compound	space group	system	functional	result
Ga2Sc2Zn	#12	-	r2SCAN	E_f -0.61 eV/atom
BiLa3Mn8O20	#6	-	r2SCAN+U	hole effective mass at 3° from [101] 15 mₑ; b-axis hole mass mh,b 36 mₑ
HPtTh	#11	-	r2SCAN	imaginary dielectric function ε2 (interband only) at 3 eV 16; imaginary dielectric function ε2 (interband only) at 5 eV 10
AuInSe2	#84	-	r2SCAN+rVV10	elastic stiffness C11 20.5 GPa; elastic stiffness C12 15.6 GPa; elastic stiffness C13 6.2 GPa; elastic stiffness C33 53.7 GPa; elastic stiffness C44 3.0 GPa; elastic stiffness C66 13.5 GPa
Ce2N6PaSr3	#12	-	r2SCAN	g(EF) 0.63 per eV per atom
Ti2CrNiRh2Al2	P-4m2	-	r2SCAN	maximum ρλ over the transport axes 20.2 ×10⁻¹⁶ Ω m²; degree of transport spin polarisation 20 %
Sr2Ag4Ga3Al	P-4m2	-	r2SCAN	3p orbital population per Al atom (occupied states) 2.4; EF-referenced center of mass of the occupied Al 3p partial DOS -2.56 eV
Cu2InTe3	Imm2	-	r2SCAN+rVV10	calculated SOC-corrected band gap 0.00 eV
B6ScY2	#55	-	r2SCAN	g(EF) 0.35 per eV per atom
Cl8Ga2Sn	#12	-	HSE06	calculated min. direct gap 4.52 eV; calculated SOC-corrected band gap 4.28 eV; calculated minimum vertical band gap in the presence of SOC 4.41 eV
LiB5O7(OH)2	P21/c	-	r2SCAN	B/G ratio 1.82; longitudinal sound velocity vL 5.06 km/s; shear wave velocity 2.85 km/s; average speed of sound 3.17 km/s; Debye temperature (ΘD) 439 K; minimum lattice thermal conductivity 1.3 W/m-K
BSe2	#14	-	r2SCAN+rVV10	splitting of the top two valence bands 0.10 eV
N3RuSr2	#15	-	r2SCAN	E_f -0.55 eV/atom
Al4FePd3	#123	-	r2SCAN	relative change in magnetic moment per unit volumetric strain, (dM/M)/(dV/V) 3.53; bulk modulus under hydrostatic loading 156 GPa
Ba2IrN	#122	-	r2SCAN+rVV10	ωp 3.41 eV; RMS Fermi velocity 4.83 ×10⁵ m/s; resistivity–mean free path product (ρλ) 23.2 ×10⁻¹⁶ Ω m²; minimum unscreened plasma frequency 1.73 eV; largest principal value of ωp 5.38 eV; ρλ along the most favorable axis 10.8 ×10⁻¹⁶ Ω m²
CuS4ScSn	#74	Mössbauer hyperfine parameters of 119Sn	r2SCAN	isomer shift at Sn nuclei (CaSnO3 or SnO2 standard) 1.30 mm/s; electric quadrupole splitting at the tin nucleus 0.21 mm/s; Vzz(Sn) -2.49 ×10²¹ V/m²; asymmetry parameter η of the Sn EFG tensor 0.40
AlAuPd5	#123	-	r2SCAN	unscreened intraband plasma energy 5.61 eV; minimum principal-axis bare plasma energy ħω_p,min 4.87 eV; localized surface plasmon resonance quality factor −ε1/ε2 at 633 nm 0.36; solar absorptance at zero transmittance 37 %; luminous transmittance of a 10 nm thick film 28 %; width of the photon-energy range with hyperbolic dispersion 0.00 eV
NiPd2Sc4	#166	-	r2SCAN	volume-normalized absorption cross section of a small nanosphere in water (400–700 nm) 23 μm²/μm³; volume-normalized absorption cross section of a small nanosphere in water (700–1350 nm) 7.0 μm²/μm³
O13Si4V4	#2	-	r2SCAN+U	E_f -2.73 eV/atom
InRb2Sb2Sr	#72	-	r2SCAN+rVV10	CIELAB lightness 63; a* 5; CIE 1976 b* coordinate -1; chroma C* 5
CuPt3Sn4Y2	#115	-	r2SCAN	maximum ρλ over the transport axes 16.2 ×10⁻¹⁶ Ω m²
F7Tl3U	#8	-	HSE06	calculated band-gap energy 3.27 eV
SrCu6Si4	P-6m2	-	r2SCAN	ωp 4.85 eV; RMS Fermi velocity 6.58 ×10⁵ m/s; resistivity–mean free path product (ρλ) 14.6 ×10⁻¹⁶ Ω m²; minimum unscreened plasma frequency 4.38 eV; largest principal value of ωp 5.67 eV; ρλ along the most favorable axis 11.6 ×10⁻¹⁶ Ω m²
Au4BiGe3Sr2	#115	-	r2SCAN	g(EF) 0.40 per eV per atom